DFT results

LAK with a full core hole on r2SCAN geometries predicts that an O atom (neighbours Zn at 1.93 Å (which has 4 O), In at 2.06 Å (6 O), In at 2.12 Å (5 O)) in InGaZnO₄ with an amorphous structure (non-defective cell, melt-quench realization 2, spectrum broadened by 1 eV, photon energies calibrated using the experimental ZnO peak) (remark: such values missed their lab check; a learned potential made the glass) has an onset of the O K-edge absorption (where the cross-section reaches 0.25 Mb) of 531.23 eV, a centroid of the O K-edge absorption (over 528 to 548 eV) of 538.26 eV, a peak energy of the O K-edge absorption (1st of 4 peaks) of 534.1 eV, a peak energy of the O K-edge absorption (2nd of 4 peaks) of 537.6 eV, a peak energy of the O K-edge absorption (3rd of 4 peaks) of 542.7 eV and a peak energy of the O K-edge absorption (4th of 4 peaks) of 546.6 eV. r2SCAN with half a core hole predicts that an O atom (neighbours Zn at 1.90 Å (which has 4 O), Zn at 2.04 Å (5 O), In at 2.09 Å (5 O), Zn at 2.22 Å (5 O)) in amorphous In-Zn-O with In:Zn = 1:3 (non-defective cell, melt-quench realization 2, spectrum broadened by 1 eV, photon energies calibrated using the experimental ZnO peak) (remark: such values missed their lab check; a learned potential made the glass) has an onset of the O K-edge absorption (where the cross-section reaches 0.25 Mb) of 531.48 eV, a centroid of the O K-edge absorption (over 528 to 548 eV) of 538.69 eV, a peak energy of the O K-edge absorption (1st of 2 peaks) of 533.5 eV and a peak energy of the O K-edge absorption (2nd of 2 peaks) of 539.9 eV. r2SCAN with half a core hole predicts that an O atom (neighbours In at 2.10 Å (which has 6 O), Ga at 2.11 Å (5 O), In at 2.16 Å (6 O), In at 2.17 Å (6 O)) in amorphous oxide with a metal composition of In:Ga:Zn = 10:1:1 (non-defective cell, melt-quench realization 2, spectrum broadened by 1 eV, photon energies calibrated using the experimental ZnO peak) (remark: such values missed their lab check; a learned potential made the glass) has an onset of the O K-edge absorption (where the cross-section reaches 0.25 Mb) of 531.77 eV, a centroid of the O K-edge absorption (over 528 to 548 eV) of 538.69 eV, a peak energy of the O K-edge absorption (1st of 3 peaks) of 534.7 eV, a peak energy of the O K-edge absorption (2nd of 3 peaks) of 540.0 eV and a peak energy of the O K-edge absorption (3rd of 3 peaks) of 544.0 eV. r2SCAN with half a core hole predicts that an O atom (neighbours Zn at 1.94 Å (which has 5 O), In at 2.10 Å (6 O), In at 2.19 Å (6 O), In at 2.27 Å (6 O)) in amorphous oxide with a metal composition of In:Ga:Zn = 4:1:1 (non-defective cell, melt-quench realization 4, spectrum broadened by 1 eV, photon energies calibrated using the experimental ZnO peak) (remark: such values missed their lab check; a learned potential made the glass) has an onset of the O K-edge absorption (where the cross-section reaches 0.25 Mb) of 531.79 eV, a centroid of the O K-edge absorption (over 528 to 548 eV) of 538.67 eV, a peak energy of the O K-edge absorption (1st of 2 peaks) of 534.6 eV and a peak energy of the O K-edge absorption (2nd of 2 peaks) of 539.3 eV. LAK with a full core hole on r2SCAN geometries predicts that an O atom (neighbours Ga at 1.85 Å (which has 4 O), Ga at 1.94 Å (4 O), Ga at 1.98 Å (4 O); 2.43 Å from the defect) at an O vacancy (charge +2; the missing O was bonded to 2 In and 1 Ga; nearest metals Ga at 2.0 Å, Ga at 2.4 Å, In at 2.4 Å, In at 3.0 Å and Ga at 3.0 Å) in amorphous oxide with a metal composition of In:Ga:Zn = 1:3:2 (1 eV line broadening, absolute energy scale set by the measured peak of ZnO) (remark: such values missed their lab check; a learned potential made the glass; includes a lasting rearrangement of the glass) has an onset of the O K-edge absorption (where the cross-section reaches 0.25 Mb) of 532.87 eV, a centroid of the O K-edge absorption (over 528 to 548 eV) of 538.36 eV, a peak energy of the O K-edge absorption (1st of 4 peaks) of 534.6 eV, a peak energy of the O K-edge absorption (2nd of 4 peaks) of 537.4 eV, a peak energy of the O K-edge absorption (3rd of 4 peaks) of 543.2 eV and a peak energy of the O K-edge absorption (4th of 4 peaks) of 545.3 eV. LAK with a full core hole on r2SCAN geometries predicts that an O atom (neighbours In at 2.13 Å (which has 5 O), In at 2.24 Å (5 O), In at 2.29 Å (5 O), In at 2.52 Å (6 O); 2.71 Å from the defect) at an O vacancy (charge +2; the missing O was bonded to 3 In; nearest metals In at 2.2 Å, In at 2.4 Å, In at 2.6 Å, In at 3.2 Å and In at 3.6 Å) in In₂O₃ with an amorphous structure (1 eV line broadening, absolute energy scale set by the measured peak of ZnO) (remark: such values missed their lab check; a learned potential made the glass) has an onset of the O K-edge absorption (where the cross-section reaches 0.25 Mb) of 530.89 eV, a centroid of the O K-edge absorption (over 528 to 548 eV) of 537.84 eV, a peak energy of the O K-edge absorption (1st of 5 peaks) of 532.4 eV, a peak energy of the O K-edge absorption (2nd of 5 peaks) of 535.7 eV, a peak energy of the O K-edge absorption (3rd of 5 peaks) of 538.1 eV and a peak energy of the O K-edge absorption (4th of 5 peaks) of 541.2 eV. LAK with a full core hole on r2SCAN geometries predicts that an O atom (neighbours Ga at 1.83 Å (which has 4 O), Zn at 1.98 Å (4 O), In at 2.14 Å (5 O)) in amorphous oxide with a metal composition of In:Ga:Zn = 1:1:4 (non-defective cell, melt-quench realization 3, spectrum broadened by 1 eV, photon energies calibrated using the experimental ZnO peak) (remark: such values missed their lab check; a learned potential made the glass) has an onset of the O K-edge absorption (where the cross-section reaches 0.25 Mb) of 531.87 eV, a centroid of the O K-edge absorption (over 528 to 548 eV) of 538.37 eV, a peak energy of the O K-edge absorption (1st of 5 peaks) of 533.4 eV, a peak energy of the O K-edge absorption (2nd of 5 peaks) of 535.2 eV, a peak energy of the O K-edge absorption (3rd of 5 peaks) of 537.7 eV and a peak energy of the O K-edge absorption (4th of 5 peaks) of 540.6 eV. LAK with a full core hole on r2SCAN geometries gives an O atom (neighbours Ga at 1.84 Å (which has 4 O), Ga at 1.87 Å (4 O), Zn at 2.01 Å (5 O)) in amorphous oxide with a metal composition of In:Ga:Zn = 1:3:6 (non-defective cell, melt-quench realization 1, spectrum broadened by 1 eV, photon energies calibrated using the experimental ZnO peak) (remark: such values missed their lab check; a learned potential made the glass) an onset of the O K-edge absorption (where the cross-section reaches 0.25 Mb) of 532.25 eV, a centroid of the O K-edge absorption (over 528 to 548 eV) of 538.73 eV, a peak energy of the O K-edge absorption (1st of 4 peaks) of 534.5 eV, a peak energy of the O K-edge absorption (2nd of 4 peaks) of 537.2 eV, a peak energy of the O K-edge absorption (3rd of 4 peaks) of 539.6 eV and a peak energy of the O K-edge absorption (4th of 4 peaks) of 543.3 eV. r2SCAN with a full core hole gives an O atom (neighbours Ga at 1.80 Å (which has 4 O), Zn at 1.88 Å (4 O), In at 2.17 Å (6 O)) in amorphous oxide with a metal composition of In:Ga:Zn = 2:1:1 (non-defective cell, melt-quench realization 3, spectrum broadened by 1 eV, photon energies calibrated using the experimental ZnO peak) (remark: such values missed their lab check; a learned potential made the glass) an onset of the O K-edge absorption (where the cross-section reaches 0.25 Mb) of 531.84 eV, a centroid of the O K-edge absorption (over 528 to 548 eV) of 538.82 eV, a peak energy of the O K-edge absorption (1st of 3 peaks) of 533.3 eV, a peak energy of the O K-edge absorption (2nd of 3 peaks) of 535.7 eV and a peak energy of the O K-edge absorption (3rd of 3 peaks) of 537.4 eV. r2SCAN with half a core hole gives an O atom (of a hydroxyl; neighbours Zn at 1.94 Å (which has 4 O), Zn at 2.22 Å (5 O), In at 2.26 Å (6 O); H at 0.991 Å; 0.99 Å from the defect) at interstitial H (charge +1; as a hydroxyl; nearest metals Zn at 2.2 Å, Zn at 2.3 Å, Zn at 2.4 Å, In at 2.8 Å and In at 2.9 Å) in amorphous oxide with a metal composition of In:Ga:Zn = 5:1:6 (1 eV line broadening, absolute energy scale set by the measured peak of ZnO) (remark: such values missed their lab check; a learned potential made the glass) an onset of the O K-edge absorption (where the cross-section reaches 0.25 Mb) of 533.37 eV, a centroid of the O K-edge absorption (over 528 to 548 eV) of 539.97 eV, a peak energy of the O K-edge absorption (1st of 4 peaks) of 537.0 eV, a peak energy of the O K-edge absorption (2nd of 4 peaks) of 539.0 eV, a peak energy of the O K-edge absorption (3rd of 4 peaks) of 540.6 eV and a peak energy of the O K-edge absorption (4th of 4 peaks) of 543.6 eV. r2SCAN with half a core hole predicts that an O atom (of a hydroxyl; neighbours In at 2.15 Å (which has 6 O), In at 2.16 Å (5 O), In at 2.64 Å (6 O); H at 0.970 Å; 0.97 Å from the defect) at interstitial H (charge +1; as a hydroxyl; nearest metals In at 2.5 Å, In at 2.6 Å, In at 2.9 Å, In at 3.2 Å and Zn at 3.2 Å) in amorphous In-Zn-O with In:Zn = 1:1 (1 eV line broadening, absolute energy scale set by the measured peak of ZnO) (remark: such values missed their lab check; a learned potential made the glass; includes a lasting rearrangement of the glass) has an onset of the O K-edge absorption (where the cross-section reaches 0.25 Mb) of 533.54 eV, a centroid of the O K-edge absorption (over 528 to 548 eV) of 539.73 eV, a peak energy of the O K-edge absorption (1st of 2 peaks) of 536.3 eV and a peak energy of the O K-edge absorption (2nd of 2 peaks) of 541.5 eV. r2SCAN with a full core hole predicts that an O atom (neighbours Ga at 1.95 Å (which has 3 O), Ga at 1.97 Å (5 O), Ga at 2.00 Å (4 O), Ga at 2.10 Å (5 O); 2.22 Å from the defect) at an O vacancy (charge 0; the missing O was bonded to 3 Ga; nearest metals Ga at 1.6 Å, Ga at 1.6 Å, Ga at 1.9 Å, Ga at 3.4 Å and Ga at 3.5 Å) in Ga₂O₃ with an amorphous structure (1 eV line broadening, absolute energy scale set by the measured peak of ZnO) (remark: such values missed their lab check; a learned potential made the glass) has an onset of the O K-edge absorption (where the cross-section reaches 0.25 Mb) of 532.13 eV, a centroid of the O K-edge absorption (over 528 to 548 eV) of 538.95 eV, a peak energy of the O K-edge absorption (1st of 4 peaks) of 534.4 eV, a peak energy of the O K-edge absorption (2nd of 4 peaks) of 536.0 eV, a peak energy of the O K-edge absorption (3rd of 4 peaks) of 538.0 eV and a peak energy of the O K-edge absorption (4th of 4 peaks) of 541.6 eV. r2SCAN with half a core hole gives an O atom (neighbours Ga at 1.82 Å (which has 4 O), Ga at 1.91 Å (5 O), In at 2.15 Å (6 O)) in amorphous In-Ga-O with In:Ga = 3:1 (non-defective cell, melt-quench realization 4, spectrum broadened by 1 eV, photon energies calibrated using the experimental ZnO peak) (remark: such values missed their lab check; a learned potential made the glass) an onset of the O K-edge absorption (where the cross-section reaches 0.25 Mb) of 532.55 eV, a centroid of the O K-edge absorption (over 528 to 548 eV) of 539.15 eV, a peak energy of the O K-edge absorption (1st of 3 peaks) of 534.8 eV, a peak energy of the O K-edge absorption (2nd of 3 peaks) of 537.7 eV and a peak energy of the O K-edge absorption (3rd of 3 peaks) of 540.5 eV. r2SCAN with a full core hole gives an O atom (neighbours Ga at 1.84 Å (which has 4 O), Ga at 1.93 Å (5 O), In at 2.10 Å (5 O), Zn at 2.30 Å (5 O)) in amorphous oxide with a metal composition of In:Ga:Zn = 1:2:1 (non-defective cell, melt-quench realization 1, spectrum broadened by 1 eV, photon energies calibrated using the experimental ZnO peak) (remark: such values missed their lab check; a learned potential made the glass) an onset of the O K-edge absorption (where the cross-section reaches 0.25 Mb) of 532.80 eV, a centroid of the O K-edge absorption (over 528 to 548 eV) of 538.75 eV, a peak energy of the O K-edge absorption (1st of 2 peaks) of 534.9 eV and a peak energy of the O K-edge absorption (2nd of 2 peaks) of 537.5 eV. LAK with a full core hole on r2SCAN geometries predicts that an O atom (neighbours Zn at 1.89 Å (which has 4 O), Zn at 1.92 Å (4 O), In at 2.04 Å (5 O)) in amorphous oxide with a metal composition of In:Ga:Zn = 3:1:2 (non-defective cell, melt-quench realization 1, spectrum broadened by 1 eV, photon energies calibrated using the experimental ZnO peak) (remark: such values missed their lab check; a learned potential made the glass) has an onset of the O K-edge absorption (where the cross-section reaches 0.25 Mb) of 531.27 eV, a centroid of the O K-edge absorption (over 528 to 548 eV) of 538.77 eV, a peak energy of the O K-edge absorption (1st of 4 peaks) of 534.7 eV, a peak energy of the O K-edge absorption (2nd of 4 peaks) of 537.3 eV, a peak energy of the O K-edge absorption (3rd of 4 peaks) of 544.3 eV and a peak energy of the O K-edge absorption (4th of 4 peaks) of 545.9 eV. r2SCAN with half a core hole gives a hydroxyl's O at interstitial H (charge +1) in amorphous oxide with a metal composition of In:Ga:Zn = 2:2:1 (remark: such values missed their lab check; a learned potential made the glass; some sites include a lasting rearrangement of the glass) an onset of the O K-edge absorption (where the cross-section reaches 0.25 Mb, with 1 eV broadening, calibrated to ZnO's measured peak, mean over 16 sites) of 533.71 eV, an onset of the O K-edge absorption (where the cross-section reaches 0.25 Mb, with 1 eV broadening, calibrated to ZnO's measured peak, lowest of 16 sites) of 532.64 eV, an onset of the O K-edge absorption (where the cross-section reaches 0.25 Mb, with 1 eV broadening, calibrated to ZnO's measured peak, highest of 16 sites) of 535.08 eV, a scatter (1σ) of the onset of the O K-edge absorption (over 16 sites) of 0.58 eV, an onset of the O K-edge absorption (where the cross-section reaches 0.25 Mb, with 1 eV broadening, calibrated to ZnO's measured peak, mean over the 3 sites where it's bonded to 1 Ga and 1 Zn) of 534.01 eV and an onset of the O K-edge absorption (where the cross-section reaches 0.25 Mb, with 1 eV broadening, calibrated to ZnO's measured peak, mean over the 3 sites where it's bonded to 1 In and 1 Ga) of 533.61 eV. r2SCAN with half a core hole predicts that an O atom (neighbours Ga at 1.83 Å (which has 4 O), Zn at 1.94 Å (4 O), Zn at 1.94 Å (5 O)) in amorphous In-Ga-Zn oxide (In:Ga:Zn = 1:1:2) (defect-free, quenched sample 4, 1 eV broadening, energy scale calibrated to ZnO's measured peak) (remark: such values missed their lab check; a learned potential made the glass) has an onset of the O K-edge absorption (where the cross-section reaches 0.25 Mb) of 532.41 eV, a centroid of the O K-edge absorption (over 528 to 548 eV) of 539.03 eV, a peak energy of the O K-edge absorption (1st of 2 peaks) of 536.2 eV and a peak energy of the O K-edge absorption (2nd of 2 peaks) of 537.7 eV. r2SCAN with half a core hole predicts that an O atom (of a hydroxyl; neighbours Ga at 2.04 Å (which has 5 O), In at 2.28 Å (5 O), In at 2.34 Å (6 O); H at 0.979 Å; 0.98 Å from the defect) at interstitial H (charge +1; as a hydroxyl; nearest metals Ga at 2.5 Å, Zn at 2.6 Å, In at 2.7 Å, In at 2.9 Å and In at 3.1 Å) in amorphous oxide with a metal composition of In:Ga:Zn = 3:1:1 (1 eV line broadening, absolute energy scale set by the measured peak of ZnO) (remark: such values missed their lab check; a learned potential made the glass) has an onset of the O K-edge absorption (where the cross-section reaches 0.25 Mb) of 533.53 eV, a centroid of the O K-edge absorption (over 528 to 548 eV) of 539.86 eV, a peak energy of the O K-edge absorption (1st of 2 peaks) of 536.7 eV and a peak energy of the O K-edge absorption (2nd of 2 peaks) of 539.4 eV.